Computed values

[DD-RSH-CAM] LaZnSbO (space group P4/nmm), O-site N: acceptor ionization energy (0/1-) = 0.01 eV, transition level ε(0/1-) measured down from the CBM = 0.78 eV
[DFT-HSE06] CaSn(BO3)2 (space group R-3), Ca-site Li (remark: further charges may be stable): acceptor ionization energy (0/1-) = 0.85 eV, transition level ε(0/1-) measured down from the CBM = 5.03 eV
[r2SCAN with HSE06 band edges] spinel zinc gallium oxide, Zn-site Li: acceptor ionization energy (0/1-) = 0.92 eV, transition level ε(0/1-) measured down from the CBM = 3.48 eV
[DFT-HSE06] monoclinic hafnium dioxide, pair made of O-site C and Hf-site Sn (remark: the host may rearrange around C_O–Sn_Hf(+6); C_O–Sn_Hf(+6) may not be converged): transition level ε(6+/4+) measured from the VBM = 1.49 eV, transition level ε(6+/4+) measured down from the CBM = 4.20 eV
[DD-RSH-CAM] Mg3Nb2O8 (space group Cmce), Nb-site W: transition level ε(2-/3-) measured from the VBM = 7.10 eV, transition level ε(2-/3-) measured down from the CBM = 0.85 eV
[r2SCAN with HSE06 band edges] Rb2ZnH4 (space group Pnma), H monovacancy, Wyckoff 4c, x = 0.46, y = 0.25, z = 0.59: transition level ε(1+/0) measured from the VBM = 2.95 eV, donor ionization energy (1+/0) = 2.24 eV, acceptor ionization energy (0/1-) = 4.16 eV, transition level ε(0/1-) measured down from the CBM = 1.03 eV
[DD-RSH-CAM] BaCa2MgSi2O8 (space group P-3), Ba vacancy (remark: further charges may be stable): transition level ε(2+/0) measured from the VBM = 1.67 eV, transition level ε(2+/0) measured down from the CBM = 7.13 eV, acceptor ionization energy (0/1-) = 2.40 eV, transition level ε(0/1-) measured down from the CBM = 6.40 eV, transition level ε(1-/2-) measured from the VBM = 2.45 eV, transition level ε(1-/2-) measured down from the CBM = 6.35 eV
[r2SCAN with HSE06 band edges] potassium orthostannate (K4SnO4) (space group P-1), O-site Cl, lattice site 2i, frac. coords [0.13, 0.66, 0.58]: transition level ε(1+/0) measured from the VBM = 3.00 eV, donor ionization energy (1+/0) = 1.00 eV, acceptor ionization energy (0/1-) = 3.31 eV, transition level ε(0/1-) measured down from the CBM = 0.69 eV
[DD-RSH-CAM] Ca2Al2Hf2O9 (space group Pbcn), O vacancy, site 8d at 0.01 0.23 0.93 (remark: further charges may be stable): transition level ε(2+/0) measured from the VBM = 5.15 eV, transition level ε(2+/0) measured down from the CBM = 3.34 eV, acceptor ionization energy (0/1-) = 7.50 eV, transition level ε(0/1-) measured down from the CBM = 1.00 eV, transition level ε(1-/2-) measured from the VBM = 7.53 eV, transition level ε(1-/2-) measured down from the CBM = 0.97 eV
[DFT-HSE06] praseodymium indate (PrInO3) (space group Pnma), O-site N, 8d: 0.2, 0.56, 0.69 (remark: 4f levels left out): transition level ε(3+/2+) measured from the VBM = 0.95 eV, transition level ε(3+/2+) measured down from the CBM = 3.26 eV, transition level ε(2+/1+) measured from the VBM = 1.33 eV, transition level ε(2+/1+) measured down from the CBM = 2.88 eV, transition level ε(1+/0) measured from the VBM = 1.50 eV, donor ionization energy (1+/0) = 2.71 eV
[DFT-r2SCAN] wurtzite gallium(III) nitride, pair made of Ga-site Li and Ga-site Li (remark: Li_Ga–Li_Ga(-4) may not be converged): transition level ε(3-/4-) measured from the VBM = 2.30 eV
[DFT-HSE06] BaAgP3O9 (space group P212121), Ba antisite on the Ag site: transition level ε(1+/1-) measured from the VBM = 3.84 eV, transition level ε(1+/1-) measured down from the CBM = 1.29 eV